r²SCAN+U+rVV10 run on orthorhombic CrI₂F₂ in Cmmm, no. 65 finished: D(E_F) = 0.19 per eV per atom
DFT (r2SCAN) run on cubic Mg₃HgS₄ in P4̄3m, no. 215 finished: C11 = 73.5 GPa, C12 = 52.2 GPa, C44 = 28.7 GPa
hybrid DFT (HSE06) run on monoclinic Ba₂EuUO₆ in P2₁/c, no. 14 finished: computed minimum direct band gap = 1.56 eV
r²SCAN+rVV10 run on monoclinic CsBa₂YBr₈ in P2/m, no. 10 finished: average Bader charge of Cs = 0.84 e, average Bader charge of Ba = 1.59 e, average Bader charge of Y = 2.12 e, average Bader charge of Br = -0.77 e
r²SCAN+rVV10 run on CaY6Se8 in Fm-3m finished: Bader volume averaged over Ca sites = 13.0 Å^3, Bader volume averaged over Y sites = 15.8 Å^3, Bader volume averaged over Se sites = 33.5 Å^3
r²SCAN+U run on monoclinic Na₂CuPd₂O₆ in C2/m, no. 12 finished: computed minimum direct band gap = 1.49 eV
DFT (r2SCAN) run on tetragonal SrRu₂SiP in I4mm, no. 107 (remark: metallic, and in good metals electrons carry most of the heat) finished: electronic contribution to the thermal conductivity at room temperature (Wiedemann–Franz law) = 34 W/(m·K), bulk/shear modulus ratio = 1.23, speed of longitudinal sound waves = 5.26 km/s, speed of sound (transverse waves) = 3.29 km/s, average sound velocity = 3.62 km/s, Debye temperature θ_D = 412 K, minimal lattice thermal conductivity (k_min) = 0.96 W/(m·K)
r²SCAN shifted to the HSE06 gap with spin–orbit coupling run on BiB3S6 in P1 finished: refractive index n at 15° from [010] (λ = 589 nm) = 3.18, RI at 589 nm (30° from the c axis) = 3.52, principal refractive index at 589 nm (34° from a) = 3.77